Computed values

C2H6 on the silanol-free α-quartz SiO2(0001) surface terminated by Si–O–Si bridges, associative (non-dissociative) adsorption at 0.70 nm⁻²; r2SCAN+rVV10 (remark: not checked against measurements); adsorption energy (negative if bound) -0.18 eV